Computed values

Compound, Case, Theory, Remark, "O 1s binding energy shift without final-state effects, relative to the O average in the defect-free film [eV]", "O 1s binding energy shift without final-state effects, relative to the same atom in the absence of the defect [eV]"
amorphous Ga-Zn oxide (Ga:Zn = 1:2), "O atom (bonded to 1 Ga and 3 Zn; 3.73 Å from the defect) at interstitial H (charge -1; as a hydroxyl; nearest metals Zn at 2.4 Å, Ga at 2.4 Å, Zn at 2.4 Å, Zn at 2.7 Å and Zn at 2.7 Å)", r²SCAN, "not checked against measurements; a learned potential made the glass; metals trap two of the electrons, and in HSE06 such forms are almost never as stable as charge +1; without the cell's charged background, about 0.2 eV higher per unit of positive charge; with the core hole its sign may differ", 0.14, 0.28